hexagonal Fe3Ge by revTPSS → magnetic moment 1.6 Bohr magnetons per atom; vs experiment: saturation moment per atom = 1.65 μB (Ni3Sn type (D019), extrapolated to 0 K)